DFT results

r2SCAN meta-GGA predicts that Ag2CdGeO3Se (Cm) has an incompressibility of 67 GPa.
rigid-ion Morse (force field) predicts that Al2GeMnO6 (R3) has an incompressibility of 210 GPa.
PET-OMat-S (machine-learned potential) gives CdBe4SSe4 (R3m) an incompressibility of 65 GPa.
GGA-PBEsol predicts that CGeO4 (I-4) has an incompressibility of 61 GPa.
MACE-MPA-0 (machine-learned potential) predicts that Fe7Mn3 intermetallic (P3m1) has an incompressibility of 221 GPa.
PET-OMat-S (machine-learned potential) predicts that CoNiZrSi2 (F222) has an incompressibility of 166 GPa.
GGA-PBEsol gives Ta2W3 intermetallic (I4/mmm) an incompressibility of 276 GPa.
Stillinger-Weber (force field) predicts that ordered Hg0.375Zn0.625S0.625Se0.375 (P3m1) has an incompressibility of 76 GPa.
r2SCAN meta-GGA predicts that ordered GaP0.4As0.2Sb0.4 (Imm2) has an incompressibility of 68 GPa.
r2SCAN meta-GGA gives LaNiO6Br (P312) (on the lattice of LaNiO6I) an incompressibility of 105 GPa.
SevenNet-0 (machine-learned potential) predicts that MnPt4Ni5 intermetallic (P4/m) has an incompressibility of 196 GPa.
rev-vdW-DF2 gives ClSSc (Pmmn) an incompressibility of 32 GPa.
PET-OMAD-S (machine-learned potential) predicts that LaPdP (P63/mmc) has an incompressibility of 109 GPa.
MACE-MPA-0 (machine-learned potential) gives YPtSn intermetallic (F-43m) an incompressibility of 62 GPa.
r2SCAN meta-GGA gives TaIr2 (Fd-3m) an incompressibility of 319 GPa.
r2SCAN meta-GGA gives Ni7Al intermetallic (Fm-3m) an incompressibility of 203 GPa.
PET-OMat-S (machine-learned potential) gives Sr2CoPd3Ga4 (P-4m2) (remark: doubtful: it relaxed to a cell whose proportions differ from the given one's by over 8%) an incompressibility of 74 GPa.
r2SCAN meta-GGA predicts that Ta2NbMo5 intermetallic (I4/mmm) has an incompressibility of 245 GPa.
GGA-PBEsol gives SrCaZr3O8 (Cm) an incompressibility of 116 GPa.
SevenNet-l3i5 (machine-learned potential) predicts that Ba2NbSnO6 (barium niobium tin oxide) (P4/mmm) has an incompressibility of 113 GPa.
GGA-PBEsol gives Cu5Zn4Tl (P4/mmm) an incompressibility of 114 GPa.
GGA-PBEsol predicts that CoRuNi2Cu8 intermetallic (I4/mmm) has an incompressibility of 194 GPa.
PET-MAD-S 1.6 (machine-learned potential) gives Al4NP2Sb (Pmm2) an incompressibility of 85 GPa.
PET-OMat-S (machine-learned potential) gives ordered In0.5Sc0.5N (P-3m1) an incompressibility of 141 GPa.
DFT-LDA predicts that Ag3BrI2 (Imm2) has an incompressibility of 42 GPa.
rVV10 predicts that C6H10Cl4N4Pd (P-1) has an incompressibility of 15 GPa.
MACE-MPA-0 (machine-learned potential) predicts that Ti4MnAg3 (P4/mmm) has an incompressibility of 114 GPa.
PET-MAD-S 1.6 (machine-learned potential) gives ScRu2P2 (scandium ruthenium phosphide) (I4/mmm) an incompressibility of 164 GPa.
BEEF-vdW predicts that CdO6SeSr2 (Fm-3m) (constrained to the Ba2CdSeO6 lattice) has an incompressibility of 82 GPa.
GGA-PBEsol predicts that PbCdSn2Te4 (lead cadmium tin telluride) (P2/m) has an incompressibility of 48 GPa.
GGA-PBEsol predicts that Ag2NiSnS4 (silver nickel tin sulfide) (I-4) has an incompressibility of 70 GPa.
r2SCAN+D3(BJ) predicts that AsSbTe3 (C2/m) has an incompressibility of 31 GPa.